| formula | symmetry | theory | ΔH_f [eV per atom] |
|---|---|---|---|
| TiRuPtAl | P4mm, no. 99 | DFT-r2SCAN | -0.97 |